Simulation summary

| Compound | Space group | Case | Functional | Remark | Result |
|---|---|---|---|---|---|
| tetragonal Zr<sub>2</sub>CN | P4mm, tetragonal | - | r²SCAN | - | basal-plane resistivity due to electron-phonon scattering at 300 K 18.28 uOhm cm; phonon resistivity ρ<sub>ph</sub> parallel to c at T = 300 K 17.97 uOhm cm; electron-phonon coupling constant λ 0.548; mean free path of electrons at 300 K 7.108 nm |
| rhombohedral LiLaTe<sub>2</sub> | R-3m, rhombohedral | - | GGA-PBEsol | - | wavenumber of the lowest-lying optical phonon at the Brillouin zone centre (negative if imaginary) 90.25 1/cm; average high-frequency dielectric constant 8.790; orientationally averaged refractive index in the long-wavelength limit 2.965; birefringence Δn (n<sub>e</sub> − n<sub>o</sub>) -0.153 |
| trigonal SnSeTe | P-3m1, trigonal | +1.5% biaxial strain parallel to (0001) | HSE | doubtful | average DOS within approximately ±0.2 eV of the Fermi level 0.421 states/eV per atom |
| tetragonal Cs<sub>2</sub>POF<sub>5</sub> | I4mm, tetragonal | - | GGA-PBEsol | doubtful: two programs disagree under PBEsol | formation energy from the elements -2.70 eV/atom |